DFT results

r²SCAN predicts that TaHgPbBi (P4/nmm) has an E_hull (compound itself excluded from the hull) of 78 meV per atom and a DOS at the Fermi level of 0.60 per eV per atom.
the Bethe-Salpeter equation (on r2SCAN's bands) gives 2H-BaNiO3 (P63/mmc) a S_1 exciton binding energy (BSE) of 1.247 eV, an energy of the first bright exciton relative to the lowest singlet exciton of 839 meV, a total oscillator strength per unit volume of the lowest-energy bright exciton of 2.45 per nm³ and a singlet–triplet energy gap ΔE_ST of 400.8 meV.
HSE gives 2H-MoSeS (P63mc) a calculated smallest direct band-gap energy E_g,dir of 1.96 eV.
r2SCAN+rVV10 predicts that PdSbAs (P2₁3) has a density of 8.23 g/cm³, an E_hull (compound itself excluded from the hull) of 10 meV per atom, a cohesive energy of 3.78 eV/atom and a DOS at the Fermi level of 0.24 per eV per atom.
r²SCAN predicts that LaInO₂ (P-3m1) has a total magnetic moment per atom of 0.0 μ_B/atom.
r²SCAN gives 2H-YCuO₂ (P6₃/mmc) (temperature: 300, grain: 20) a r2SCAN Boltzmann-transport lattice thermal conductivity κ_l along the best-conducting direction at 300 K of 26.32 W m⁻¹ K⁻¹, an isotopically pure average lattice thermal conductivity at 300 K (r2SCAN, BTE) of 22.11 W m⁻¹ K⁻¹, a relative weight of four-phonon processes in the scattering of heat-conducting phonons at 300 K (r2SCAN Boltzmann transport) of 14 % and a phonon mean free path at which the normalized cumulative κ_L reaches 0.5 (BTE with r2SCAN, T = 300 K) of 184.1 nm.
r2SCANh predicts that Tl2BaO2 (R-3m) has a formation energy from the elements of -1.5 eV/atom.
r2SCAN with independent particles and HSE06's gap predicts that YInSe₂ (R-3m) (gap: HSE06, wavelength: 589, thickness: 500) has a spread of the absorption onset energy E_onset between polarisations of 0.07 eV, an α at λ = 589 nm of 0.05 per μm, a maximum theoretical power conversion efficiency (PCE) of a solar absorber layer 500 nm thick of 8.2 % and an ε_∞ (IPA) of 8.26.